First-principles data

| crystal | symmetry | system | theory | frequency below which phonons contribute 50% of κ$_{L}$ [cm-1] | frequency below which phonons contribute 90% of κ$_{L}$ [cm-1] |
|---|---|---|---|---|---|
| ThP2S6 | P42/m | at 600 K | r2SCAN+rVV10 | 28 | 69 |